First-principles data

Calculations on the monoclinic P21/c phase of ZrO2 with 4.69% uncompensated vacancies on the O sublattice (stress-free, Zr32O61 cell) with HSE06 on r2SCAN+rVV10 geometries (remark: not checked against measurements) yield a highest occupied energy level vs. that of the polar Pca2_1 polymorph, aligned on the anions of 0.65 eV and a ΔEC relative to the polar Pca21 phase (aligned at the anions) of -0.10 eV.
Calculations on m-phase HfO2 (P21/c) containing lutetium at 6.25% and niobium at 6.25% of all cations (stress-free, one quasi-random Hf28Lu2Nb2O64 cell) with HSE06 on r2SCAN+rVV10 geometries (remark: not checked against measurements) yield a highest occupied energy level vs. that of the polar Pca2_1 polymorph, aligned on the anions of 0.03 eV and a ΔEC relative to the polar Pca21 phase (aligned at the anions) of -0.08 eV.
Calculations on tetragonal (P42/nmc) ZrO2 with Gd on 6.25% of the cation sites, Ti on 3.12% of the cation sites and compensating vacancies on 1.56% of the O sites (stress-free, one quasi-random Zr29Gd2TiO63 cell) with HSE06 on r2SCAN+rVV10 geometries (remark: not checked against measurements; 4f levels left out) yield a highest occupied energy level vs. that of the polar Pca2_1 polymorph, aligned on the anions of -0.14 eV and a ΔEC relative to the polar Pca21 phase (aligned at the anions) of 0.79 eV.
With HSE06 on r2SCAN+rVV10 geometries, we obtain for t-phase HfO2 (P42/nmc) with 18.8% Nd (cation-site basis) and 4.69% compensating O vacancies (O-site basis) (stress-free, one quasi-random Hf26Nd6O61 cell) (remark: not checked against measurements; the polar phase is strongly distorted; the tetragonal cell is distorted, and is tetragonal only on average; nearer to cubic than to tetragonal; 4f levels left out) a highest occupied energy level vs. that of the polar Pca2_1 polymorph, aligned on the anions of 0.14 eV and a ΔEC relative to the polar Pca21 phase (aligned at the anions) of 0.57 eV.